Computed values

rev-vdW-DF2 predicts that rhombohedral germanium telluride has a crystal density of 6.02 g cm⁻³ and a ΔE vs. competing phases of -52 meV atom⁻¹. In the lab, GeTe (R3m) shows a density of 6.14 g/cm³.
r2SCAN+U gives Han purple (BaCuSi₂O₆) (I4/mmm, tetragonal) a crystal density of 4.22 g cm⁻³ and a ΔE vs. competing phases of 7 meV atom⁻¹.
r2SCAN predicts that rhombohedral ReSi₃P₃ (R3m, rhombohedral) has a crystal density of 4.55 g cm⁻³, a ΔE vs. competing phases of 128 meV atom⁻¹ and a cohesive energy of the solid of 4.68 eV atom⁻¹.
r2SCAN+U predicts that MnAl4Cr3O12 (P-1) has a crystal density of 4.62 g cm⁻³ and a ΔE vs. competing phases of 33 meV atom⁻¹.
r2SCAN gives Sc4Rh3 (Cmmm) (no spin) a crystal density of 6.22 g cm⁻³, a cohesive energy of the solid of 5.48 eV atom⁻¹ and a density of states at the Fermi level of 0.626 per eV per atom.
r2SCAN gives orthorhombic vanadyl molybdate (Pnma, orthorhombic) a crystal density of 4.07 g cm⁻³, a ΔE vs. competing phases of 48 meV atom⁻¹ and a cohesive energy of the solid of 5.78 eV atom⁻¹.
r2SCAN+rVV10 gives CsCuTeS7 (P21) a crystal density of 3.21 g cm⁻³, a ΔE vs. competing phases of 84 meV atom⁻¹ and a cohesive energy of the solid of 3.14 eV atom⁻¹.
r2SCAN predicts that Sr7SnN6 (Pbcn) has a crystal density of 4.92 g cm⁻³, a ΔE vs. competing phases of 28 meV atom⁻¹ and a cohesive energy of the solid of 3.87 eV atom⁻¹.